First-principles data

With TASK, we obtain for substitutional nitrogen (N_O) near the interface in an amorphous SiO$_2$-on-InGaZnO$_4$ stack, both layers amorphous (1.1 Å into the amorphous InGaZnO4 from interface 2) (remark: one site in one model; the glass itself may hold the carrier; the defect moves or rebonds away from this site; an unsure charge correction; the same calculation in HSE06 missed its lab check) a transition level above valence band of amorphous InGaZnO4 (+4/-1) of 0.64 eV.
With TASK, we obtain for oxygen vacancy near the a-Al$_2$O$_3$/a-InGaZnO$_4$ interface (2.5 Å into the amorphous InGaZnO4 from interface 2) (remark: one site in one model; one charge is only metastable; the defect moves or rebonds away from this site; a lower state of another sort isn't counted; a nearby site is lower; a lower structure may be missing; the same calculation in HSE06 missed its lab check) a transition level above valence band of amorphous InGaZnO4 (+2/+1) of 3.82 eV.